Calculated properties

The Sc-As pair (Sc_Ga–As_N) in wurtzite GaN (charge +2, spin 1, about Cs symmetry, nucleus: N with 4 Ga at 1.91 to 1.97 Å, 3.24 Å from the atom with the most spin, mean of 2 alike) was studied in r2SCAN on HSE06 geometries, where its ¹⁴N NQCC equals -0.42 MHz and its ∫(ρ↑ − ρ↓) dV over the atom's Voronoi cell equals 0.095 electrons.

Ga on Al's site next to a vacancy of Al in wurtzite AlN [P63mc] (charge -2, spin 1/2, about Cs symmetry, nucleus: N with 3 Al at 1.79 to 1.80 Å, 3.48 Å from the atom with the most spin, mean of 2 alike) was studied in r2SCAN on HSE06 geometries, where its ¹⁴N NQCC equals -0.42 MHz and its ∫(ρ↑ − ρ↓) dV over the atom's Voronoi cell equals 0.045 electrons.

Within DD-PBE0 on HSE06 geometries, the Si-B pair (Si_B–B_N) in h-BN (at the measured lattice, charge 0, spin 1/2, about Cs symmetry, nucleus: N with 3 B at 1.43 to 1.46 Å, 2.54 Å from the atom with the most spin, mean of 2 alike) (remark: the sign means little, as η is near 1) is found to have a ¹⁴N NQCC of 0.56 MHz.

Within r2SCAN on HSE06 geometries, Al on C's site next to N on C's site in C [Fd-3m] (charge -1, spin 1/2, about Cs symmetry, nucleus: N with 2 C at 1.41 Å and 1 Al at 1.71 Å, part of the defect, 1.99 Å from the atom with the most spin) is found to have a ¹⁴N NQCC of 4.61 MHz and a ∫(ρ↑ − ρ↓) dV over the atom's Voronoi cell of 0.198 electrons.

Within r2SCAN on HSE06 geometries, the N-N pair (N_O–N_O) in Si₂N₂O [Cmc2₁, orthorhombic] (charge +1, spin 1/2, about Cs symmetry, nucleus: N with 1 N at 1.37 Å and 2 Si at 1.84 Å, part of the defect, 1.37 Å from the atom with the most spin) is found to have a ¹⁴N NQCC of 3.91 MHz and a ∫(ρ↑ − ρ↓) dV over the atom's Voronoi cell of 0.391 electrons.

An Os atom occupying a Si lattice site in beta-Si₃N₄ [P6₃/m, hexagonal] (charge +1, spin 1/2, about Cs symmetry, nucleus: N with 2 Si at 1.73 to 1.75 Å and 1 Os at 1.88 Å, 1.88 Å from the atom with the most spin, mean of 2 alike) was studied in PBEsol on HSE06 geometries (remark: the sign means little, as η is near 1), where its ¹⁴N NQCC equals -1.34 MHz.

N on O's site next to Nb on Hf's site in monoclinic HfO2 [P21/c] (charge -1, spin 1/2, on the O site with 4 Hf at a mean 2.20 Å, about C1 symmetry, nucleus: N with 1 Nb at 2.12 Å and 3 Hf at 2.12 to 2.17 Å, part of the defect, 2.12 Å from the atom with the most spin) was studied in r2SCAN on HSE06 geometries, where its ¹⁴N NQCC equals -0.84 MHz and its ∫(ρ↑ − ρ↓) dV over the atom's Voronoi cell equals 0.018 electrons.

Within r2SCAN on HSE06 geometries, N on O's site next to interstitial Li in alpha-quartz SiO2 [P3221] (charge +1, spin 1/2, about C1 symmetry, nucleus: N with 2 Si at 1.72 to 1.73 Å and 1 Li at 2.00 Å, part of the defect and with the most spin) is found to have a ¹⁴N NQCC of 5.65 MHz and a ∫(ρ↑ − ρ↓) dV over the atom's Voronoi cell of 0.854 electrons.

Within PBEsol on HSE06 geometries, N on O's site next to Y on Ti's site in anatase TiO2 [I41/amd] (charge +1, spin 1/2, about Cs symmetry, nucleus: N with 1 O at 1.34 Å, 2 Ti at 1.98 to 2.13 Å and 1 Y at 2.42 Å, part of the defect and with the most spin) (remark: the sign means little, as η is near 1) is found to have a ¹⁴N NQCC of -4.29 MHz.